First-principles data

- gaseous BF(OH2), name: aquafluoroboron: G0W0@ωB97X-D3(BJ)//ωB97X-D3(BJ) vertical ionization energy from occupied level 1 (counted from the HOMO, degenerate levels as one) 10.6 eV, vertical ionization energy from occupied level 2 (counted from the HOMO, degenerate levels as one) 12.8 eV, vertical ionization energy from occupied level 3 (counted from the HOMO, degenerate levels as one) 14.8 eV, vertical ionization energy from occupied level 4 (counted from the HOMO, degenerate levels as one) 18.1 eV, vertical ionization energy from occupied level 5 (counted from the HOMO, degenerate levels as one) 19.0 eV
- gaseous MoSCl4, name: tetrachlorosulfidomolybdenum: G0W0@ωB97X-D3(BJ)//ωB97X-D3(BJ) (remark: not checked against measurements) vertical ionization energy from occupied level 1 (counted from the HOMO, degenerate levels as one) 10.7 eV, vertical ionization energy from occupied level 2 (counted from the HOMO, degenerate levels as one) 11.0 eV, vertical ionization energy from occupied level 3 (counted from the HOMO, degenerate levels as one) 11.5 eV, vertical ionization energy from occupied level 4 (counted from the HOMO, degenerate levels as one) 12.5 eV, vertical ionization energy from occupied level 5 (counted from the HOMO, degenerate levels as one) 12.8 eV, vertical ionization energy from occupied level 6 (counted from the HOMO, degenerate levels as one) 13.5 eV
- gaseous GeI3, name: triiodogermyl radical: G0W0@ωB97X-D3(BJ)//ωB97X-D3(BJ) (remark: not checked against measurements) vertical ionization energy from occupied level 1 (counted from the HOMO, degenerate levels as one) 8.5 eV, vertical ionization energy from occupied level 2 (counted from the HOMO, degenerate levels as one) 9.7 eV, vertical ionization energy from occupied level 3 (counted from the HOMO, degenerate levels as one) 9.9 eV, vertical ionization energy from occupied level 4 (counted from the HOMO, degenerate levels as one) 10.2 eV, vertical ionization energy from occupied level 5 (counted from the HOMO, degenerate levels as one) 10.5 eV, vertical ionization energy from occupied level 6 (counted from the HOMO, degenerate levels as one) 11.0 eV
- gaseous SnH2(SiH3), name: dihydrido(silyl)tin: G0W0@ωB97X-D3(BJ)//ωB97X-D3(BJ) (remark: not checked against measurements) vertical ionization energy from occupied level 1 (counted from the HOMO, degenerate levels as one) 8.1 eV, vertical ionization energy from occupied level 2 (counted from the HOMO, degenerate levels as one) 10.3 eV, vertical ionization energy from occupied level 3 (counted from the HOMO, degenerate levels as one) 10.6 eV, vertical ionization energy from occupied level 4 (counted from the HOMO, degenerate levels as one) 11.6 eV, vertical ionization energy from occupied level 5 (counted from the HOMO, degenerate levels as one) 12.8 eV, vertical ionization energy from occupied level 6 (counted from the HOMO, degenerate levels as one) 15.6 eV